DFT results

VCl₄ + Al(C₂H₅)₃ → V(C₂H₅)Cl₃ + Al(C₂H₅)₂Cl (gas-phase ligand exchange)
functional: ωB97M-V//ωB97X-D3(BJ)
remark: not checked against measurements; part of the path wasn't followed, so the barrier may be higher
transition-state enthalpy at 298 K (relative to the separated reactants, doublet path): -21.7 kJ/mol

gas-phase ligand exchange Ir(EtCp)(cod) + AlH3 → IrH(cod) + AlH2(EtCp), cod: 1,5-cyclooctadiene
functional: ωB97M-V//ωB97X-D3(BJ)
remark: not checked against measurements; one step's saddle wasn't found in DFT
singlet TS enthalpy at 298 K with respect to the isolated reactants (step 1 of 2): 35.8 kJ/mol

gas-phase ligand exchange Ni(Me-amd)2 + BH3 → NiH(Me-amd) + BH2N(C(CH3)(NCH3))(CH3), Me-amd: N,N'-dimethylacetamidinate
functional: ωB97M-V//ωB97X-D3(BJ)
remark: not checked against measurements; spin-contaminated
singlet TS enthalpy at 298 K with respect to the isolated reactants (step 1 of 2): -121.1 kJ/mol

gas-phase protolysis Pt(CH3)2CpCl + HCl → Pt(CH3)CpCl2 + CH4
functional: PW6B95-D3(BJ)//ωB97X-D3(BJ)
remark: the same calculation in ωB97M-V missed its lab check on activation energies
singlet TS enthalpy at 298 K with respect to the isolated reactants (step 2 of 2): 123.9 kJ/mol

the gas-phase protolysis W(OH)3Br2 + H2O → W(OH)4Br + HBr
functional: r2SCAN-D4//ωB97X-D3(BJ)
remark: the same calculation in ωB97M-V missed its lab check on activation energies; strong spin-orbit coupling is left out
transition-state enthalpy at 298 K relative to the separated reactants, doublet path, step 2 of 2: -22.7 kJ/mol

gas-phase ligand exchange PtH(MeCp)(CH3)2 + AlH3 → PtH2(MeCp)(CH3) + AlH2(CH3)
functional: PBE0-D3(BJ)//ωB97X-D3(BJ)
remark: not checked against measurements
singlet TS enthalpy at 298 K with respect to the isolated reactants (step 2 of 2): -36.6 kJ/mol

vapor-phase ligand redistribution MoCl₅ + Al(N(CH₃)₂)3 → Mo(N(CH₃)₂)Cl₄ + Al(N(CH₃)₂)2Cl
functional: r2SCAN-D4//ωB97X-D3(BJ)
remark: not checked against measurements
transition-state enthalpy at 298 K relative to the separated reactants, doublet path, step 2 of 2: -132.4 kJ/mol